| Compound | Space group | System | Functional | Debye temperature derived from elastic moduli [K] |
|---|---|---|---|---|
| orthorhombic Y2Ca2RbCsTe6 | Amm2, orthorhombic | 1/1 superlattice | MACE-MPA-0 (machine-learned potential) | 132.3 |